formula & space group & method & remark & result \\
\hline
rhombohedral Al$_{9}$Ca$_{2}$La & R$\bar{3}$m, No. 166 & r²SCAN & - & formation energy per atom -0.34 eV atom⁻¹ \\
triclinic BiBr$_{6}$Cu$_{2}$ & P$\bar{1}$, No. 2 & r²SCAN+U+rVV10 & - & volume per atom 29.2 Å³/atom \\
Ni6Sb & R-3m & r²SCAN & - & density of states at the Fermi level with spin-orbit coupling 0.84 per eV per atom \\
cubic CdCo$_{3}$N & Pm$\bar{3}$m, No. 221 & r²SCAN & - & R(450 nm) 35 %; R(550 nm) 44 %; R(633 nm) 54 %; R(650 nm) 54 % \\
hexagonal Cu$_{5}$Ga & P$\bar{6}$2m, No. 189 & r²SCAN & metallic, and in good metals electrons carry most of the heat & bulk-to-shear modulus ratio 3.08; speed of sound (longitudinal) 4.96 km/s; transverse wave speed c$_{T}$ 2.36 km/s; average speed of sound 2.66 km/s; θ$_{D}$ 347 K; lower limit of lattice thermal conductivity 1.0 W m⁻¹ K⁻¹ \\
monoclinic AsClO & C2, No. 5 & r²SCAN+rVV10 & - & volume per atom 21.4 Å³/atom \\
tetragonal AlMnNi$_{2}$ & I4/mmm, No. 139 & r²SCAN & - & CIELAB lightness 73; CIELAB a* -1; CIE 1976 b* coordinate 3; CIELAB chroma C* 3 \\
orthorhombic C$_{20}$H$_{30}$Br$_{2}$Th & Fmm2, No. 42 & r²SCAN+rVV10 & - & electron effective mass m* 41.00 m0 \\
trigonal NpO$_{6}$SrZr & P$\bar{3}$1c, No. 163 & r²SCAN & - & m$_{n}$* parallel to the (001) plane 20 m0 \\
Y3Ni3Al & Cmcm & r²SCAN & - & interband part of Im ε(ω) at a photon energy of 3 eV 11; interband part of Im ε(ω) at a photon energy of 5 eV 4.9 \\
hexagonal Ba$_{3}$In$_{3}$PdSn$_{2}$ & P$\bar{6}$2m, No. 189 & r²SCAN & - & electric field gradient V$_{zz}$ at Ba 5.81 ×10²¹ V/m²; asymmetry parameter of the electric field gradient at Ba 0.08; Ba NQCC (absolute value) 33.2 MHz; highest ν$_{NQR}$(Ba) 16.6 MHz; electric field gradient V$_{zz}$ at Pd -6.04 ×10²¹ V/m²; asymmetry parameter of the electric field gradient at Pd 0.00 \\
cubic LaMn$_{4}$P$_{12}$ & Im$\bar{3}$, No. 204 & r²SCAN & - & R(450 nm) 48 %; R(550 nm) 48 %; R(633 nm) 43 %; R(650 nm) 43 % \\
tetragonal GaMgO$_{4}$Ti & P4$_{1}$22, No. 91 & r²SCAN+U & - & Ga 4s orbital occupancy per atom 0.5; occupied Ga 4s band center relative to the valence band maximum -8.15 eV; Ga 4p orbital occupancy per atom 0.8; occupied Ga 4p band center relative to the valence band maximum -6.20 eV; Ti 3d orbital occupancy per atom 2.1; occupied Ti 3d band center relative to the valence band maximum -3.44 eV \\
tetragonal AlCd$_{2}$LiTe$_{4}$ & I$\bar{4}$, No. 82 & r²SCAN+rVV10 & - & average Bader volume per Li atom 3.9 Å3; average Bader volume per Cd atom 24.4 Å3; average Bader volume per Al atom 8.4 Å3; average Bader volume per Te atom 48.3 Å3 \\
Cs2Sn2Se2S & C2/m & r²SCAN+rVV10 shifted to the HSE06 gap & - & principal refractive index at 589 nm (22° from a) 2.80; n(589 nm) at 56° from c 3.04; index of refraction along b at a wavelength of 589 nm 3.80 \\
trigonal NiPo$_{2}$ & P$\bar{3}$m1, No. 164 & r²SCAN+rVV10 & - & theoretical E$_{g}$ (with SOC) 0.00 eV \\